the gas-phase reaction BH2OC(CH3)(CHC(CH3)(O)) → BHOC(CH3)(CHC(CH3)(O)) + H by r²SCAN-D4//PBE0-D3(BJ) (remark: not checked against measurements) → molar enthalpy of reaction at 298 K 234.4 kJ/mol
amorphous WO<sub>3</sub> with an OH density of 4.1 nm⁻², as a model of native W oxide, reaction O-H* + MoO2Cl2 → O-MoO2Cl* + HCl at a full inhibitor layer of (dimethylamino)trimethylsilane (bound by SiMe3(NMe2) + H* → SiC3H9* + C2H7N; 2.7 per nm²), supercell area of 1.46 nm² by ωB97M-V//r²SCAN+rVV10 (remark: not checked against measurements; from a constrained structure, not a true saddle; one patch of a glass that a learned potential made; the products lie above the transition state) → transition-state energy relative to the separated reactants 0.90 eV, transition-state destabilization by the inhibitor (positive if raised), inhibited minus uninhibited surface at their respective best sites 1.10 eV
gas-phase dissociative electron attachment e⁻ + RhCp(CO)(SMe2) → Rh(CO)(SMe2) + Cp⁻ by ωB97M-V//ωB97X-D3(BJ) (remark: not checked against measurements) → 0 K thermochemical limit for the reaction 1.46 eV
gas-phase reaction Mo(NEtMe)4 → Mo(NHMe)(NEtMe)3 + C2H4 by PBE0-D3(BJ) → absolute wavenumber of the transition state's imaginary normal mode 444 cm-1, d<sub>TS</sub>(C-H), breaking bond 1.816 Å, d<sub>TS</sub>(N-C), breaking bond 1.541 Å, R<sub>TS</sub>(N-H) for bond formation 1.109 Å
amorphous In-Ga-Zn oxide (In:Ga:Zn = 1:1:4), O atom (bonded to 1 Ga and 3 Zn; to 1 In, 1 Ga and 2 Zn without the defect; 2.79 Å from the defect) at an O vacancy (charge +2; the missing O was bonded to 1 In, 1 Ga and 1 Zn; nearest metals Ga at 1.9 Å, In at 2.1 Å, Zn at 2.3 Å, Zn at 3.2 Å and Zn at 3.3 Å) by LAK on r²SCAN geometries (remark: such values missed their lab check; a learned potential made the glass; includes a lasting rearrangement of the glass) → oxygen-17 quadrupolar coupling C_Q 1.93 MHz
the gas-phase dissociative ionization e⁻ + MoCp2Cl2 → MoCp2Cl⁺ + Cl + 2 e⁻ by ωB97M-V//ωB97X-D3(BJ) (remark: not checked against measurements; a ground state's spin is unsure) → 0 K thermochemical limit for the reaction 9.11 eV
the gas-phase dissociation PtOF → PtO + F by r²SCAN-D4//ωB97X-D3(BJ) (remark: not checked against measurements; a ground state's spin is unsure) → ΔE<sub>diss</sub>(0 K) 3.91 eV
GaAs (F-43m) with Bi on 3.12% of the As sites (6.9×10²⁰ cm⁻³), periodic array of neutral dopants, at the undoped r2SCAN lattice, no spin-orbit coupling by r²SCAN (remark: not checked against measurements) → number of mobile carriers per dopant in the bands of the host 0.00
Ni substituting for Al at the asymmetric 52.2° grain boundary (3 -4 0)/(2 -11 10) (Σ75) in CsCl-type NiAl, lowest arrangement found, 3.25 antisite atoms per nm² by PBEsol + Landauer transport (remark: the same calculation in r2SCAN missed its lab check on pure metals' clean boundaries; may depend on the cell's size; may not be converged) → Sharvin-corrected specific resistance 0.714 fΩ m², mean electron reflection probability for incidence from the (3 -4 0) grain 42.3 %, mean electron reflection probability for incidence from the (2 -11 10) grain 42.7 %, G/A (Landauer) 0.5947 ×10¹⁵ S/m²
Ge(100)-(2×1):H with one H bonded to each Ge of every dimer, band of the Ge-H stretch of GeH bonded to three Ge (4 modes per cell) at the reacting site before the step Ge-H* + Hf(NMe2)4 → Ge-Hf(NMe2)3* + HNMe2, simulation cell of 1.3 nm² by GGA-PBEsol (remark: not checked against measurements) → IR intensity per cell with the field normal to the surface 86 km/mol
wurtzite AlN (space group P63mc), interstitial H, charge 0, spin 1/2, about C3v symmetry, nucleus: N with 4 Al at 1.88 to 1.92 Å and 1 H at 2.11 Å, 2.11 Å from the atom with the most spin, mean of 3 alike by HSE (remark: this charge is never the stable one) → isotropic part of the nitrogen-14 hyperfine tensor 13.0 MHz, nitrogen-14 anisotropic hyperfine parameter (A∥ − a)/2 3.56 MHz, C<sub>Q</sub>(¹⁴N) 0.20 MHz, EFG asymmetry (V<sub>xx</sub> − V<sub>yy</sub>)/V<sub>zz</sub> 0.03, Voronoi spin population of the atom 0.064 electrons, atomic s spin population ρ<sub>s</sub> (PAW sphere) 0.005 electrons
ZnO, O-site P, neutral charge state, 1 unpaired electron, defect concentration 1 × 10²⁰ cm⁻³ by HSE06 (partly with r²SCAN force constants) + T-matrix and Boltzmann transport (remark: the same calculation in r2SCAN missed its lab check; leaves out scattering by the defect's spin or reorientation; the change in the bonds probably reaches beyond the atoms calculated) → mean phonon-defect scattering rate at 1.5 THz (force-constant perturbation only) 20 ns⁻¹, mean phonon-defect scattering rate at 2 THz (force-constant perturbation only) 72 ns⁻¹, mean phonon-defect scattering rate at 3 THz (force-constant perturbation only) 79 ns⁻¹, mean phonon-defect scattering rate at 4 THz (force-constant perturbation only) 60 ns⁻¹
O at the Mo/TaN coincidence phase boundary, (110) plane of Mo against the N-terminated (0001) plane of WC-type TaN, area per solute 1.05 nm², supercell with 15:14 surface cells, rotation angle 0.4°, in-plane strains in TaN of 1.4% and -0.7% by RPBE (remark: the same calculation in r2SCAN missed its lab check; an idealized interface, with no sites tried inside the TaN; the fracture surfaces are metastable) → change in Griffith work of interfacial separation per solute atom (Rice-Wang, negative if embrittling), solute on the molybdenum fracture surface -2.49 eV
reduced-density amorphous InGaZnO<sub>4</sub> (ρ = 5.53 g cm⁻³), In atom (bonded to 5 O; to 6 O without the defect; 2.74 Å from the defect) at an O vacancy holding one H (charge -1; as H on metal; the missing O was bonded to 4 In; nearest metals In at 1.9 Å, In at 2.0 Å, In at 2.5 Å, In at 2.7 Å and Ga at 3.6 Å) by LAK on r²SCAN geometries (remark: such values missed their lab check, which had only other elements; a learned potential made the glass; metals trap two of the electrons, and in HSE06 such forms are almost never as stable as charge +1; includes a lasting rearrangement of the glass) → ¹¹⁵In quadrupole coupling C_Q (eQV_zz/h) 220 MHz
surface reaction CCCCC_ads → CCCC_ads + C<sub>ads</sub> over Ru(10-15) by r²SCAN+rVV10//rev-vdW-DF2 (remark: not checked against measurements) → reaction energy at infinite separation of the adsorbed species -0.69 eV
gas-phase reaction SiH3CH2CHCH2 → CH2CHCH2 + SiH3 by ωB97M(2)//PBE0-D3(BJ) → molar enthalpy of reaction at 298 K 307.0 kJ/mol
gas-phase reaction ZnEt2 + H2O → ZnEt(OH) + C2H6 by CCSD(T)//PBE0-D3(BJ) (remark: not checked against measurements; the barrier from the reactants' complex may be much higher) → enthalpy of activation, ΔH‡, at T = 298 K for a single step, with separated reactants as the zero of enthalpy 73.3 kJ/mol
P21/c ZrO<sub>2</sub> with 3.12% of the cations replaced by Sc and 3.12% by Nb, relaxed lattice parameters and positions (zero stress), one Zr<sub>30</sub>ScNbO<sub>64</sub> SQS, no configurational averaging by r²SCAN+rVV10 → Z*(Sc), mean 4.03 e, Z*(Zr), mean 5.31 e, Z*(Nb), mean 6.24 e, Z*(O), mean -2.65 e
clean Si(001)-2x1, reaction AsH2C(CH3)3(g) → AsHC(CH3)3* + H* (dissociative adsorption) at neighbouring atoms of two dimers in one row (bare Ge and bare Ge), surface supercell of 2.36 nm² by HSE06-D3(BJ)//r²SCAN+rVV10 (remark: not checked against measurements; the path was followed in a higher electronic state) → reaction energy relative to the separated reactants -1.96 eV
Na<sub>2</sub>Si<sub>2</sub>O<sub>5</sub> glass, reaction Na-O + H2O → Na-OH + H-O of one molecule with one Na-O bond, at one 2.23 Å bond picked as typical, with the attacked Na bonded to 5 O, and the leaving O to 1 Si and 3 Na at angles of 97°, 97° and 134° to the bond, with the molecule beside it, before it reacts by r²SCAN+rVV10 (remark: a learned potential made the glass; other bonds change too) → interatomic distance from the attacked Na center to the leaving-group O 2.17 Å, Na–O distance (attacked atom to the molecule's O) 3.75 Å, distance d(O–H) between the molecule's O and the H being transferred 0.98 Å, d(O_leaving–H_transferred) 3.32 Å
6-atom Cu nanocluster on the hydroxylated α-Al<sub>2</sub>O<sub>3</sub>(0001) surface carrying 15.3 bridging OH per nm², most stable three-dimensional or standing geometry by r²SCAN+rVV10 → smallest Cu-Cu separation within the cluster 2.31 Å, shortest adsorbate–O(surface) distance 2.00 Å, cluster net charge from Bader analysis 0.01 e, cluster-projected net spin moment, Hirshfeld scheme 0.0 μ_B, energy to detach the cluster from the support with its shape held frozen (positive if bound) 3.53 eV
cuprite Cu<sub>2</sub>O, H interstitial, under the most favourable growth conditions for the dopant, Δμ_H = -0.78 eV relative to the elemental phase by r²SCAN with HSE06 band edges (remark: not checked against measurements) → E<sub>f</sub>(q = +1, E<sub>F</sub> = E<sub>VBM</sub>) 0.85 eV, E<sub>f</sub>(q = 0, E<sub>F</sub> = E<sub>VBM</sub>) 1.74 eV, E<sub>f</sub>(q = -1, E<sub>F</sub> = E<sub>VBM</sub>) 3.39 eV, defect formation energy E^f for a mid-gap Fermi level 1.74 eV
monoclinic HfO<sub>2</sub>, oxygen divacancy (V<sub>O</sub>–V<sub>O</sub>), charge +1, spin 1/2, on the O site with 4 Hf at a mean 2.20 Å and the O site with 3 Hf at a mean 2.08 Å, about C1 symmetry, nucleus: Hf with 6 O at 2.03 to 2.22 Å, with the most spin by DD-PBE0 on HSE06 geometries → Voronoi spin population of the atom 0.226 electrons
gaseous AlBr3(AsH3) by PBE0-D3(BJ) → dipole moment μ 5.03 D, energy of the highest occupied molecular orbital -8.03 eV, calculated energy difference between the LUMO and the HOMO 6.83 eV, ZPVE 74.0 kJ/mol, standard molar entropy S°_m(298 K) 426 J/(mol K), strongest IR band position (harmonic) 471 cm-1
breaking of the Sn-O bond in a cluster model of SnO<sub>2</sub>, Sn(OH)<sub>3</sub>-OSn(OH)<sub>3</sub>, on reaction with Cl⁻ in the aqueous phase, microsolvated by 3 extra waters, 1 mol/L etchant, metal binds the entering ligand first by LC-ωPBE-D3(BJ)/SMD//B3LYP-D4 (remark: this method missed its lab check; the change with temperature is unreliable; the metal has fewer neighbors than in many solids, so may react far more easily than its film; the metal may hold too few waters; ωB97M-V's barriers on metals are below measured ones; forms with a further bridge, which can be much lower, were left out) → common logarithm of the transition-state theory (TST) rate per bond per second in 1 molar etchant at 80 °C 5.9
near-interface Ga dangling bond backed by three N, SiO<sub>2</sub> on the polar faces of GaN, 0.7 Å into the GaN from interface 1, the Ga face, (0001), of GaN against SiO2, total charge 0, reaction: Ga• + H2 → Ga-H + H by RPBE (remark: one path at one site in one model; the released atom ends up bonded, not free; the reactants have a lower arrangement; not checked against measurements) → barrier for the forward reaction 0.81 eV, E<sub>FS</sub> − E<sub>IS</sub> 0.26 eV
aq. reaction producing Si(OH)<sub>4</sub> + GeH<sub>4</sub> from H<sub>2</sub>O + Si(OH)<sub>3</sub>(GeH<sub>3</sub>), 1 molar in pure water, molecules treated as undissociated, explicit solvent omitted by ωB97M-V/SMD//B3LYP-D4 (remark: checked against only a few measurements) → reaction free energy at 25 °C -111.5 kJ/mol, electronic reaction energy ΔE -97.9 kJ/mol
Sc<sub>3</sub>PbC (space group Pm-3m), r²SCAN geometry by PBEsol + Boltzmann transport with a constant mean free path (remark: not checked against measurements) → three-axis average of the transverse orbital MR at a field-mean free path product of 100 T nm 0.24 %, three-axis average of the transverse orbital MR at a field-mean free path product of 1000 T nm 11 %, longitudinal orbital magnetoresistance Δρ/ρ at Bℓ = 100 T nm, averaged over three axes 0.048 %, longitudinal orbital magnetoresistance Δρ/ρ at Bℓ = 1000 T nm, averaged over three axes 1.1 %
bare platinum(111), tetrakis(dimethylamido)hafnium adsorbed on a full inhibitor layer of bis(dimethylamino)dimethylsilane (bound by SiMe2(NMe2)2 → SiC6H17N2* + ½ H2; 1.2 per nm²), less one molecule per cell,, supercell area of 1.67 nm² by transition-state theory on rev-vdW-DF2//r²SCAN+rVV10 (remark: not checked against measurements; with estimated vibrations) → Arrhenius E<sub>a</sub> for molecular desorption at 250 °C 2.66 eV, log10(k<sub>des</sub>/s⁻¹) for molecular desorption at 150 °C -8.8, log10(k<sub>des</sub>/s⁻¹) for molecular desorption at 250 °C -2.7, log10(k<sub>des</sub>/s⁻¹) for molecular desorption at 350 °C 1.4
wurtzite GaN containing 16.7 at.% yttrium relative to total cations, (0001) epitaxial film, +3% biaxial strain, alloy modeled by one Ga<sub>40</sub>Y<sub>8</sub>N<sub>48</sub> SQS, polarization reversal of 48 formula units along the lowest path found without constraints by r²SCAN+rVV10 → transition-state cell volume normalized per cation site 25.65 Å3, c/a ratio at the transition state 1.530, calculated band gap (at the transition state) 1.7 eV
BuSH adsorbed on bare Si(100), with buckled dimers (p(2×2)), not dissociated, surface concentration 0.85E14 cm-2 by r²SCAN+rVV10 → surface deformation energy 0.20 eV, distortion energy of the adsorbate, E<sub>dist</sub>,ads 0.07 eV, adsorbate-slab interaction energy, excluding deformation energies -1.80 eV, nonlocal correlation contribution to the adsorption energy (dispersion) -0.39 eV
β-Si<sub>3</sub>N<sub>4</sub>(0001) surface bearing 6.0 OH and 6.0 NH per square nanometer, ordered monolayer of the silanetriol C2H8O3Si (O-H* + R-Si(OH)3 → O-Si(OH)2R* + H2O, R = ethyl), areal density 4 nm⁻², 2-molecule supercell by rev-vdW-DF2 (remark: this kind of calculation missed its lab check; the silanes aren't cross-linked) → molecular layer thickness, taken as the vertical distance from the uncoated surface's top atom to the layer's top atom, H not counted 4.1 Å